First-principles data

CdPbSe2 [C2/m] by r2SCAN -> theoretical E_gap 0.56 eV